First-principles data

Within r2SCAN, CaAu2Zn3 in P6/mmm is found to have a 5d-projected electron count per Au site in the occupied bands of 9.8, a band center ε_5d − E<sub>F</sub> of occupied Au states of -5.17 eV, a 3d-projected electron count per Zn site in the occupied bands of 10 and a band center ε_3d − E<sub>F</sub> of occupied Zn states of -7.62 eV.
Within r²SCAN+U+rVV10, Tl4CrBr6 in P4/mnc is found to have a 6s-projected electron count per Tl site in the occupied bands of 1.9, a barycentre of the filled part of the Tl 6s band referenced to the valence band edge E<sub>v</sub> of -4.47 eV, a 6p-projected electron count per Tl site in the occupied bands of 0.9, a 3d-projected electron count per Cr site in the occupied bands of 4.6, a barycentre of the filled part of the Cr 3d band referenced to the valence band edge E<sub>v</sub> of -1.88 eV and a 4p-projected electron count per Br site in the occupied bands of 5.4.
trigonal K<sub>3</sub>O<sub>9</sub>U<sub>2</sub>Zr in P3m1, no. 156 was studied in r²SCAN+U, where its 4d-projected electron count per Zr site in the occupied bands equals 1.7, its barycentre of the filled part of the Zr 4d band referenced to the valence band edge E<sub>v</sub> equals -3.68 eV, its 2p-projected electron count per O site in the occupied bands equals 4.7 and its barycentre of the filled part of the O 2p band referenced to the valence band edge E<sub>v</sub> equals -2.83 eV.
Within r²SCAN+rVV10, monoclinic CuPS<sub>3</sub> in C2/m, no. 12 is found to have a 3d-projected electron count per Cu site in the occupied bands of 9.5, a band center ε_3d − E<sub>F</sub> of occupied Cu states of -2.62 eV, a 3p-projected electron count per P site in the occupied bands of 3.0, a 3p-projected electron count per S site in the occupied bands of 4.5 and a band center ε_3p − E<sub>F</sub> of occupied S states of -3.39 eV.
Within r2SCAN, monoclinic GaO<sub>12</sub>Rb<sub>2</sub>Si<sub>4</sub>Y in C2/c, no. 15 is found to have a 4p-projected electron count per Rb site in the occupied bands of 6.0, a barycentre of the filled part of the Rb 4p band referenced to the valence band edge E<sub>v</sub> of -8.61 eV, a 4d-projected electron count per Y site in the occupied bands of 1.1, a barycentre of the filled part of the Y 4d band referenced to the valence band edge E<sub>v</sub> of -2.40 eV, a 4s-projected electron count per Ga site in the occupied bands of 0.5 and a barycentre of the filled part of the Ga 4s band referenced to the valence band edge E<sub>v</sub> of -6.42 eV.
trigonal EuO<sub>6</sub>SnTe in P312, no. 149 was studied in r2SCAN, where its 5p-projected electron count per Sn site in the occupied bands equals 0.9, its band center ε_5p − E<sub>F</sub> of occupied Sn states equals -7.21 eV, its 5s-projected electron count per Te site in the occupied bands equals 0.8, its band center ε_5s − E<sub>F</sub> of occupied Te states equals -12.76 eV, its 5p-projected electron count per Te site in the occupied bands equals 1.3 and its band center ε_5p − E<sub>F</sub> of occupied Te states equals -8.57 eV.
hexagonal CaCu<sub>2</sub>Zn<sub>3</sub> in P6/mmm, no. 191 was studied in r2SCAN, where its 3d-projected electron count per Cu site in the occupied bands equals 9.8, its band center ε_3d − E<sub>F</sub> of occupied Cu states equals -3.18 eV, its 3d-projected electron count per Zn site in the occupied bands equals 10 and its band center ε_3d − E<sub>F</sub> of occupied Zn states equals -7.53 eV.
tetragonal Nb<sub>3</sub>Ru<sub>4</sub>Zn in P4/mmm, no. 123 was studied in r2SCAN, where its 4d-projected electron count per Nb site in the occupied bands equals 4.0, its band center ε_4d − E<sub>F</sub> of occupied Nb states equals -3.57 eV, its 4d-projected electron count per Ru site in the occupied bands equals 7.4, its band center ε_4d − E<sub>F</sub> of occupied Ru states equals -3.28 eV, its 3d-projected electron count per Zn site in the occupied bands equals 10 and its band center ε_3d − E<sub>F</sub> of occupied Zn states equals -7.41 eV.
monoclinic C<sub>9</sub>H<sub>8</sub>MnO<sub>6</sub> in P2<sub>1</sub>, no. 4 was studied in r²SCAN+rVV10, where its 3d-projected electron count per Mn site in the occupied bands equals 5.2, its barycentre of the filled part of the Mn 3d band referenced to the valence band edge E<sub>v</sub> equals -1.59 eV, its 1s-projected electron count per H site in the occupied bands equals 0.6, its barycentre of the filled part of the H 1s band referenced to the valence band edge E<sub>v</sub> equals -6.90 eV, its 2p-projected electron count per C site in the occupied bands equals 2.5 and its barycentre of the filled part of the C 2p band referenced to the valence band edge E<sub>v</sub> equals -6.03 eV.
hexagonal Ga<sub>3</sub>Ge<sub>2</sub>In<sub>3</sub>Pt in P-62m, no. 189 was studied in r2SCAN, where its 4p-projected electron count per Ge site in the occupied bands equals 2.7 and its band center ε_4p − E<sub>F</sub> of occupied Ge states equals -3.42 eV.
orthorhombic Ag<sub>2</sub>F<sub>7</sub>Tl<sub>2</sub> in Cmmm, no. 65 was studied in r2SCAN, where its 2p-projected electron count per F site in the occupied bands equals 5.6 and its band center ε_2p − E<sub>F</sub> of occupied F states equals -5.08 eV.
Hf2NiN in Cmcm was studied in r2SCAN, where its 5d-projected electron count per Hf site in the occupied bands equals 2.8, its band center ε_5d − E<sub>F</sub> of occupied Hf states equals -2.99 eV, its 3d-projected electron count per Ni site in the occupied bands equals 8.8, its band center ε_3d − E<sub>F</sub> of occupied Ni states equals -2.06 eV, its 2p-projected electron count per N site in the occupied bands equals 4.1 and its band center ε_2p − E<sub>F</sub> of occupied N states equals -5.41 eV.
tetragonal CGaHfTi<sub>2</sub> in P4/mmm, no. 123 was studied in r2SCAN, where its 4p-projected electron count per Ga site in the occupied bands equals 2.6, its band center ε_4p − E<sub>F</sub> of occupied Ga states equals -2.55 eV, its 2p-projected electron count per C site in the occupied bands equals 3.4 and its band center ε_2p − E<sub>F</sub> of occupied C states equals -3.89 eV.
Within r²SCAN+rVV10, monoclinic GaI<sub>2</sub>K in Cm, no. 8 is found to have a 3p-projected electron count per K site in the occupied bands of 6.0, a barycentre of the filled part of the K 3p band referenced to the valence band edge E<sub>v</sub> of -13.58 eV, a 4s-projected electron count per Ga site in the occupied bands of 1.9, a barycentre of the filled part of the Ga 4s band referenced to the valence band edge E<sub>v</sub> of -3.83 eV, a 4p-projected electron count per Ga site in the occupied bands of 1.1 and a 5p-projected electron count per I site in the occupied bands of 5.4.
orthorhombic LaMn<sub>2</sub>NP in Cmcm, no. 63 was studied in r2SCAN, where its 5d-projected electron count per La site in the occupied bands equals 1.9, its band center ε_5d − E<sub>F</sub> of occupied La states equals -3.17 eV, its 4f-projected electron count per La site in the occupied bands equals 0.2, its band center ε_4f − E<sub>F</sub> of occupied La states equals -2.29 eV, its 3d-projected electron count per Mn site in the occupied bands equals 5.6 and its band center ε_3d − E<sub>F</sub> of occupied Mn states equals -2.88 eV.
Within r2SCAN, orthorhombic Au<sub>5</sub>BaGa<sub>3</sub> in Cmcm, no. 63 is found to have a 4p-projected electron count per Ga site in the occupied bands of 2.5 and a band center ε_4p − E<sub>F</sub> of occupied Ga states of -3.51 eV.
triclinic C<sub>15</sub>H<sub>14</sub>Cl<sub>2</sub>CuN<sub>6</sub>O<sub>2</sub> in P-1, no. 2 was studied in r²SCAN+rVV10, where its 3d-projected electron count per Cu site in the occupied bands equals 9.3, its barycentre of the filled part of the Cu 3d band referenced to the valence band edge E<sub>v</sub> equals -2.01 eV, its 2p-projected electron count per C site in the occupied bands equals 2.8, its barycentre of the filled part of the C 2p band referenced to the valence band edge E<sub>v</sub> equals -5.23 eV, its 2p-projected electron count per O site in the occupied bands equals 4.1 and its barycentre of the filled part of the O 2p band referenced to the valence band edge E<sub>v</sub> equals -4.99 eV.
C15H19AuClN3O in P21 was studied in r²SCAN+rVV10, where its 2p-projected electron count per C site in the occupied bands equals 2.9, its barycentre of the filled part of the C 2p band referenced to the valence band edge E<sub>v</sub> equals -4.46 eV, its 2p-projected electron count per O site in the occupied bands equals 4.6, its barycentre of the filled part of the O 2p band referenced to the valence band edge E<sub>v</sub> equals -3.23 eV, its 3p-projected electron count per Cl site in the occupied bands equals 5.6 and its barycentre of the filled part of the Cl 3p band referenced to the valence band edge E<sub>v</sub> equals -1.70 eV.
tetragonal CrCu<sub>2</sub>Pd<sub>9</sub> in P4/mmm, no. 123 was studied in r2SCAN, where its 3d-projected electron count per Cr site in the occupied bands equals 4.8, its band center ε_3d − E<sub>F</sub> of occupied Cr states equals -1.80 eV, its 4d-projected electron count per Pd site in the occupied bands equals 9.3, its band center ε_4d − E<sub>F</sub> of occupied Pd states equals -2.71 eV, its 3d-projected electron count per Cu site in the occupied bands equals 9.8 and its band center ε_3d − E<sub>F</sub> of occupied Cu states equals -2.03 eV.
Within r²SCAN+rVV10, monoclinic C<sub>21</sub>H<sub>15</sub>FO<sub>2</sub> in P2<sub>1</sub>, no. 4 is found to have a 2p-projected electron count per F site in the occupied bands of 5.3 and a barycentre of the filled part of the F 2p band referenced to the valence band edge E<sub>v</sub> of -5.56 eV.
Within r²SCAN+rVV10, orthorhombic Cl<sub>2</sub>InO<sub>2</sub>Sc in Pmm2, no. 25 is found to have a 3d-projected electron count per Sc site in the occupied bands of 1.2, a barycentre of the filled part of the Sc 3d band referenced to the valence band edge E<sub>v</sub> of -2.17 eV, a 5s-projected electron count per In site in the occupied bands of 0.6, a barycentre of the filled part of the In 5s band referenced to the valence band edge E<sub>v</sub> of -4.84 eV, a 5p-projected electron count per In site in the occupied bands of 0.7 and a barycentre of the filled part of the In 5p band referenced to the valence band edge E<sub>v</sub> of -2.91 eV.
Within r2SCAN, LaRuSiN in P4/nmm is found to have a 3p-projected electron count per Si site in the occupied bands of 2.2, a band center ε_3p − E<sub>F</sub> of occupied Si states of -3.81 eV, a 2p-projected electron count per N site in the occupied bands of 4.1 and a band center ε_2p − E<sub>F</sub> of occupied N states of -3.51 eV.
monoclinic C<sub>14</sub>H<sub>22</sub> in P2<sub>1</sub>/c, no. 14 was studied in r²SCAN+rVV10, where its 2p-projected electron count per C site in the occupied bands equals 3.2, its barycentre of the filled part of the C 2p band referenced to the valence band edge E<sub>v</sub> equals -4.38 eV, its 1s-projected electron count per H site in the occupied bands equals 0.7 and its barycentre of the filled part of the H 1s band referenced to the valence band edge E<sub>v</sub> equals -4.99 eV.
triclinic C<sub>22</sub>H<sub>15</sub>Cl<sub>2</sub>O<sub>6</sub>P in P1, no. 1 was studied in r²SCAN+rVV10, where its 2p-projected electron count per C site in the occupied bands equals 2.7, its barycentre of the filled part of the C 2p band referenced to the valence band edge E<sub>v</sub> equals -4.21 eV, its 1s-projected electron count per H site in the occupied bands equals 0.7, its barycentre of the filled part of the H 1s band referenced to the valence band edge E<sub>v</sub> equals -5.21 eV, its 3p-projected electron count per P site in the occupied bands equals 2.0 and its barycentre of the filled part of the P 3p band referenced to the valence band edge E<sub>v</sub> equals -5.74 eV.